Ca$_{6}$InGaO$_{2}$ (Fm$\bar{3}$m, cubic)
functional: optB88-vdW
cell volume per atom: 22.2 Å³/atom